## quartz (silicon(IV) oxide) (space group P3<sub>2</sub>21), complex of C substituting for O and interstitial Na, charge 0, spin 1/2, about C1 symmetry, nucleus: Si with 3 O at 1.61 to 1.62 Å and 1 C at 1.82 Å, 1.82 Å from the atom with the most spin
DD-PBE0 on HSE06 geometries results
Voronoi spin population of the atom: 0.013 electrons

## orthorhombic HfO<sub>2</sub> (hafnium(IV) oxide) (space group Pca2<sub>1</sub>), complex of F substituting for O and N substituting for O, charge -1, spin 1/2, on the O site with 3 Hf at a mean 2.10 Å and the O site with 4 Hf at a mean 2.18 Å, about C1 symmetry, nucleus: Hf with 6 O at 2.07 to 2.42 Å and 1 F at 2.15 Å, with the most spin
DD-PBE0 on HSE06 geometries results
remark: this charge is never the stable one; the electron may be partly the host's own
Voronoi spin population of the atom: 0.263 electrons

## anatase titanium(IV) oxide (space group I4<sub>1</sub>/amd), complex of Y substituting for Ti and interstitial H, charge +1, spin 1/2, about Cs symmetry, nucleus: Y with 6 O at 2.14 to 2.34 Å, part of the defect, 2.34 Å from the atom with the most spin
r2SCAN on HSE06 geometries results
remark: a lower, rearranged state exists
Voronoi spin population of the atom: -0.002 electrons

## diamond-cubic germanium, complex of B at a substitutional site and S at a substitutional site, at the measured lattice, charge 0, spin 1/2, about Cs symmetry, nucleus: Ge with 4 Ge at 2.45 Å, 6.12 Å from the atom with the most spin, mean of 2 alike
DD-PBE0 on HSE06 geometries results
Voronoi spin population of the atom: 0.021 electrons